DFT results

crystal  symmetry  theory  single-crystal elastic constant C44 [GPa]  highest Γ-point phonon frequency of the simulation cell [cm^-1]  Poisson's ratio (Voigt–Reuss–Hill average)  polycrystalline P-wave velocity [km/s]  polycrystalline shear wave velocity [km/s]  θ_D^el [K]
trigonal Sn2Zn3Co2Mg  #156  MACE-MPA-0 (machine-learned potential)  34.41  273.1  0.334  4.505  2.251  297.1